First-principles data

At the r²SCAN level, HfTi2Se (Cmcm) shows a mean atomic volume of 17.4 A^3/atom.
At the r²SCAN level, a K_Ba center (14-fold site) in Ba5Bi3 (No. 193) (1-in-20 replacement) shows a substitution energy E_sub of 0.46 eV.
According to PBEsol, a neutral O interstitial in MnSb4Se7 (C2/m) (36-atom cell) (remark: not the ground state; doubtful) has a total spin moment per cell of 13 μB.
At the r²SCAN level, a Li_i (q = 0) center in FeLa2O6Sc (No. 2) (30 atoms per supercell) (remark: not the ground state) shows a total spin moment per cell of 14 μB and a highest spin moment of any atom of 4.050 μB.
According to vdW-DF, NiPtRhW (100) (No. 119) (7.6 Å thick) (remark: doubtful: it includes the strain energy of another functional's geometry) has a surface energy γ of 2.50 J/m².
At the MACE-MPA-0 (machine-learned potential) level, Ir5Zr (No. 10) shows a B0 of 303 GPa.
According to HSE06, a Si_Ga center in GaNb6Ti (No. 38) (1-in-4 replacement) (remark: doubtful: it includes the strain energy of another functional's geometry) has a substitution energy E_sub of -0.35 eV.
According to r²SCAN, a neutral Co vacancy in Mn2CoPtNi2Al2 (P-4m2) (32-atom cell, from the pure elements) (remark: doubtful: it includes the strain energy of another functional's geometry) has a defect formation energy of 1.13 eV.
At the LDA+U level, a Re_Nb center in lithium niobite (LiNbO2) (1-in-8 replacement) (remark: doubtful: the moment doesn't fit the electron count, so bands are partly filled on this k-mesh) shows a theoretical max. energy gap near EF of 1.099 eV and a theoretical occupied-unoccupied gap of 0.000 eV.
According to PBEsol+DMFT, TiMo6Co (C2/m) has a maximum PM-phase persistent d-shell moment of 0.920 μB and a largest equal-time local magnetic moment of any d shell of 1.767 μB.
At the HSE06 level, Ba2ZnBi2 (Cmc21) shows a theoretical VBM–CBM gap of 0.34 eV.
At the PBEsol+DMFT level, a neutral S vacancy (site 3 of 3) in BeLa3CrS7 (P63) (24-atom cell) (remark: not the ground state) shows a maximum PM-phase persistent d-shell moment of 3.912 μB and a largest equal-time local magnetic moment of any d shell of 4.022 μB.
According to HSE06, Mo substituting for Zr in SrZrO3 (Pnma) (12.5% Mo) (remark: doubtful: differences from other cells or methods may come from unequal k-meshes, smearings or other settings) has a highest spin moment of any atom of 1.229 μB.
According to PBEsol, the (111) surface of Ti6CSb2 (Fm-3m) (14.3 Å film) has a mean density of states in a window of roughly ±0.2 eV centred on EF of 1.074 states/eV per atom.
At the N12 level, In2La3Zn (11-20) (No. 164) (8.1 Å thick) (remark: doubtful: it includes the strain energy of another functional's geometry) shows a surface energy γ of 0.86 J/m².
At the HSE06 level, Pd4Pt5Ru (110) (No. 123) (5.8 Å thick) shows a theoretical VBM–CBM gap of 0.00 eV.